Simulation summary

NiCoAl (F-43m), (110) surface, 5.8 Å film by DFT-PBE => vacuum work function 4.6 eV
gamma-InSe (#160), Ge$_{\mathrm{In}}$ (site 1 of 2), substituted fraction x = 1/14 by PBE+D3(BJ) => substitution energy 1.3 eV
GaSb (I-4m2), neutral Ga vacancy, under +3% of biaxial strain in the (001) plane, 32-atom cell, Ga-rich by PET-MAD-S 1.6 (machine-learned potential) => E$_{form}$ 2.4 eV
MgZnO$_2$(010) surface (#8), film thickness 8.3 Å by DFT-PBE => surface energy σ 1.1 J/m²
cubic NbC(001) surface, film thickness 17.9 Å by DFT-PBEsol => vacuum work function 3.8 eV; vs experiment: NbC (Fm-3m): work function = 4.02 eV (298 K)
Pd$_4$Al$_3$Ge (#146) by DFT-PBEsol => a 6.906 angstrom, c-axis lattice parameter 8.387 angstrom
tetragonal PbTiO3 (P4mm), neutral Ti-on-Pb antisite, 30-atom cell by DFT-PBEsol (remark: doubtful: the moment doesn't fit the electron count, so bands are partly filled on this k-mesh) => theoretical largest energy gap near the Fermi level 1.758 eV, theoretical energy gap between occupied and unoccupied states 0.000 eV
Si$_5$C$_3$(010) surface (#8), film thickness 6.4 Å by DFT-PBEsol => ionization potential 4.8 eV
GaAl$_2$Sb$_3$(11-20) surface (#156), film thickness 4.3 Å by DFT-PBEsol => theoretical VBM–CBM gap 1.3 eV
GaAl$_3$PAs$_3$(010) surface (#8), film thickness 10.0 Å by PBEsol+D3(BJ) => electron affinity 4.5 eV
TiAl$_4$(001) surface (#71), film thickness 7.0 Å by CHGNet 0.3.0 (machine-learned potential) => surface energy σ 0.7 J/m²
GeSi3 (R3m), (11-20) surface, 9.7 Å film, hydrogen-capped by HSE06@PBE => electron affinity 3.3 eV
InAlPSb (Pmm2), neutral Al vacancy, 32-atom cell, from the pure elements by DFT-r2SCAN => E$_{form}$ 3.2 eV
Li$_2$H$_2$SeO$_5$ (#4), N$_{\mathrm{O}}$ (site 3 of 5), 10% N substitution by HSE06@PBE => theoretical energy gap between occupied and unoccupied states 2.878 eV, net spin magnetization integrated over the cell 1 μB, largest atomic spin magnetic moment 0.292 μB
Mg$_3$S$_2$Se (#12), Br$_{\mathrm{S}}$, biaxially strained by +2% in the (11-20) plane ({110} in cubic notation), substituted fraction 1/8 by DFT (LDA) => substitution energy 1.5 eV
In2Ga2AlAs5 (R3m), neutral As-on-Ga antisite (site 2 of 2), 40-atom cell, from the pure elements by revPBE (remark: doubtful: it includes the strain energy of another functional's geometry) => E$_{form}$ 1.8 eV
Ca$_2$Ti$_2$MnO$_8$ (#12) by DFT-PBEsol => volume 12 Å3/atom
Ba$_3$P (#162), La$_{\mathrm{Ba}}$, substituted fraction x = 1/18 by r2SCAN+SOC => DOS near E$_F$ (about ±0.4 eV) 1.203 states/eV per atom
ScNbSi$_2$(010) surface (#31), film thickness 6.9 Å by DFT (LDA) (remark: doubtful) => vacuum work function 2.5 eV
rock-salt RbH, Ba$_{\mathrm{Rb}}$, substituted fraction x = 1/27 by DFT (LDA) (remark: doubtful) => substitution energy 0.0 eV
CsNaPdI$_2$Br$_4$ (#119) by DFT (LDA) => heat of formation -1.1 eV per atom
Ga$_4$AsP$_3$ (#215) by PET-MAD-S 1.6 (machine-learned potential) => Hill shear modulus 46.82 GPa, E$_{VRH}$ 115.8 GPa, mixing energy relative to GaP and GaAs in the F-43m structure 7.842 meV per atom, isotropic Poisson ratio (VRH) 0.237, empirical-model Hv 7.070 GPa, longitudinal acoustic velocity (polycrystalline average) 5.525 km/s
Cu3Ti-type Cu$_3$Sn by DFT-PBEsol => DOS near E$_F$ (about ±0.4 eV) 0.258 states/eV per atom
GeSi$_5$(100) surface (#44), 7.8 Å slab, dangling bonds saturated with H by DFT-PBE => electron affinity 3.5 eV
NiAl2In (P2/m) by vdW-DF-cx => DOS near E$_F$ (about ±0.4 eV) 0.353 states/eV per atom, mixing energy relative to NiAl$_3$ and NiIn$_3$ in the R-3m structure 128.8 meV per atom
Al$_3$GaTe$_4$ (#121) by PET-MAD-S 1.6 (machine-learned potential) => volume 28 Å3/atom
Pb$_3$Se$_2$Te (#11) by DFT-PBE => theoretical lowest direct band-gap energy E$_{dir}$ 0.514 eV
Hf$_8$AlGa$_3$ (#89) by RPBE (remark: doubtful: it includes the strain energy of another functional's geometry) => heat of formation -0.3 eV per atom
Ti2NbN3 (I4/mmm), (001) surface, 6.4 Å film by r2SCAN+rVV10 (remark: doubtful: it includes the strain energy of another functional's geometry) => surface energy σ 1.8 J/m²
Pt$_2$AgCu$_4$Al$_3$(010) surface (#8), film thickness 8.4 Å by DFT-r2SCAN => vacuum work function 4.6 eV
Cd5Hg3SSeTe6 (P1) by MACE-MPA-0+D3(BJ) (machine-learned potential) => volume 33 Å3/atom
NbSiC$_2$ (#156), Ga$_{\mathrm{Si}}$ (site 2 of 2), 12.5% Ga substitution by AM05 => DOS near E$_F$ (about ±0.4 eV) 0.232 states/eV per atom